Simulation summary

We ran r2SCAN meta-GGA on HgTeO3 (P-1) and found that its ΔE(VB1–VB2) is 0.08 eV.
We ran HSE06 hybrid DFT on rhombohedral LiCa₂NpO₆ (R3) and found that its calculated minimum direct band gap is 3.13 eV, its calculated band gap with SOC is 2.82 eV and its calculated direct band gap with SOC is 2.84 eV.